Calculated properties

According to r2SCAN, diffusion of interstitial H in AlTi [P4/mmm, No. 123] (H surrounded by 2 Al and 1 Ti at the rate-determining saddle point for three-dimensional diffusion) (remark: run without spin, though r2SCAN would give the crystal moments) has a H Bader charge of -1.05 e and a QTAIM atomic basin volume of H of 7.1 Å3. At the HSE06 level, F on Si's site in diamond cubic Si [Fd-3m] (charge +1, F relaxed off the site) (remark: from a small supercell, whose images affect the defect strongly; rough, as an atom is too loosely held to be harmonic; rough, as it relaxed to another structure than r2SCAN's; that move may be an artifact of one k-point; rough, as its distortion may be an artifact of one k-point) shows a F–Si stretching force constant for the nearest Si among the neighbors of F and of its initial site of 19.4 eV/Å², a F–Si stretching force constant for the 2nd nearest Si atom among the neighbors of F and of its initial site of -0.8 eV/Å² and a stretching constant k(F–Si) for the 3rd–4th nearest Si among atoms neighboring F or its starting site of 0.3 eV/Å².